Calculated properties

formula & case & functional & remark & log10 of the rate constant of the forward reaction in s⁻¹ at 200 °C & log10 of the rate constant of the forward reaction in s⁻¹ at 300 °C & log10 of the rate constant of the forward reaction in s⁻¹ at 400 °C & lg(k_rev/s⁻¹) at 300 °C, site-normalised, unit coverages & common logarithm of the reaction probability per surface collision from the gas phase at 300 °C, layer blocking not included \\
\hline
elementary step N2O(ad) → N2(ad) + O(ad) on acac-modified Rh(111) (ligand density 1.9 nm⁻²) & 1.57 nm² cell, acac: acetylacetonate & harmonic transition-state theory on rev-vdW-DF2 & this method missed its lab check on clean surfaces' barriers & 12.4 & 12.5 & 12.7 & -9.7 & 0.0 \\